{"compound": "Co3SiC", "space_group": "Cmcm, No. 63", "method": "DFT-PBEsol", "remark": "the magnetic order is undecided", "magnetic moment per atom [μB/atom]": 0.03}
{"compound": "Ge2ReO6", "space_group": "P-31m, No. 162", "method": "r2SCANh", "cell volume per atom [Å3/atom]": 9.8}
{"compound": "AlTiSe3", "space_group": "P21/m, No. 11", "method": "r2SCAN+rVV10", "cell volume per atom [Å3/atom]": 23.0}
{"compound": "Sc2VON2", "space_group": "P-3m1, No. 164", "method": "DFT-r2SCAN", "formation enthalpy [eV atom⁻¹]": -2.33}
{"compound": "CeMnNi4", "space_group": "F-43m", "method": "DFT-r2SCAN", "mass per unit volume [g/cm³]": 8.64, "formation energy with respect to competing phases [meV atom⁻¹]": 6, "atomization energy per atom [eV atom⁻¹]": 4.61, "DOS at the Fermi level [per eV per atom]": 0.45}
{"compound": "Ag2CuPS4", "space_group": "I-4, No. 82", "method": "AFQMC on the volume (with the RPA's size correction)", "AFQMC bulk modulus [GPa]": 69, "AFQMC equilibrium volume [Å3/atom]": 19.92, "volume correction ΔV/V from AFQMC [%]": 0.0}
{"compound": "K2NaScAl2V8Si14O46", "space_group": "P1, No. 1", "method": "r2SCAN+U+rVV10", "remark": "the magnetic order is undecided", "maximum local magnetic moment [μB]": 1.54, "magnetization [T]": 0.04, "energy of the lowest non-ferromagnetic order relative to the ferromagnetic state [meV per magnetic atom]": -7}
{"compound": "LiFe3Ni3SiP3", "space_group": "Amm2, No. 38", "method": "PBEsol+DMFT at 600 K with a fixed double counting", "relative DMFT spectral weight of the magnetic ions at the poorer gap edge (taken as 0 for no gap or a gap set by a wide band) [%]": 0.00}